Cu2USr2S5 (C2/m, monoclinic), neutral missing Cu atom (VCu), 30-atom supercell | hybrid DFT (HSE06) | calculated highest occupied to lowest unoccupied eigenvalue gap: 0.395 eV | M_tot per cell: 5 μB | max. atomic spin moment ms: 1.909 μB
SrB6 (Pm-3m), Ba substituting for Sr, 1 in 8 | rev-vdW-DF2 | calculated highest occupied to lowest unoccupied eigenvalue gap: 0.000 eV
Zn4Mg3O7 (Imm2, orthorhombic), substitutional N on the O site (NO) (site 4 of 4), substitution level 1/14 | hybrid DFT (HSE06) | calculated highest occupied to lowest unoccupied eigenvalue gap: 1.773 eV | M_tot per cell: 1 μB | max. atomic spin moment ms: 0.670 μB
HfSn2PtSe8 (P3m1), Ga substituting for Sn (site 1 of 2), 1 in 6 | DFT (LDA) | calculated highest occupied to lowest unoccupied eigenvalue gap: 0.000 eV
SnLiBr3, neutral missing Sn atom (VSn) in a sheet, 20-atom supercell | HSE03 | calculated highest occupied to lowest unoccupied eigenvalue gap: 1.651 eV
InGaZnO4 (R3m), Cd substituting for In, 1 in 4 | PBE0 | calculated highest occupied to lowest unoccupied eigenvalue gap: 0.000 eV | M_tot per cell: 1 μB | max. atomic spin moment ms: 0.181 μB
Nb2Ti2SrO6 (P4/mmm, tetragonal), neutral missing O atom (VO) (4-fold site), 33-atom supercell | hybrid DFT (HSE06) | calculated highest occupied to lowest unoccupied eigenvalue gap: 0.124 eV
Bi2CN17 (P1, triclinic), close dopant pair | DFT (LDA) | calculated highest occupied to lowest unoccupied eigenvalue gap: 0.658 eV
FeSi-type ruthenium monosilicide (P2_13, cubic), substitutional Au on the Si site (AuSi), substitution level 1/16 | BEEF-vdW | calculated highest occupied to lowest unoccupied eigenvalue gap: 0.000 eV
Zn6SSe5 (Pmm2), Fe substituting for Zn (site 3 of 4), 1 in 24 | GW (G0W0@r²SCAN) | calculated highest occupied to lowest unoccupied eigenvalue gap: 1.139 eV
BiTe (bismuth monotelluride) (P-3m1, trigonal), substitutional Sr on the Bi site (SrBi) (site 3 of 3), substitution level 1/18 | HSE06+D3(BJ) | calculated highest occupied to lowest unoccupied eigenvalue gap: 0.000 eV
AlGaAsSb (P3m1, trigonal), neutral missing Al atom (VAl) (next to 3 As and 1 Sb), 36-atom supercell | AM05 | calculated highest occupied to lowest unoccupied eigenvalue gap: 0.000 eV
K3PdH5 (P4/mbm), neutral H vacancy (1-fold site), 36-atom cell | DFT (r2SCAN) | calculated highest occupied to lowest unoccupied eigenvalue gap: 1.019 eV
Zn2Hg3Se5 (Cm, monoclinic) | MS-B86bl | calculated highest occupied to lowest unoccupied eigenvalue gap: 0.000 eV
Ga5In3Sb8 (P3m1, trigonal) | SCAN+rVV10 | calculated highest occupied to lowest unoccupied eigenvalue gap: 0.000 eV
Cu3PS4 (copper thiophosphate) (Pmn2_1, orthorhombic), substitutional I on the S site (IS) (site 2 of 3), doped with 12.5% iodine | DFT (LDA) | calculated highest occupied to lowest unoccupied eigenvalue gap: 0.000 eV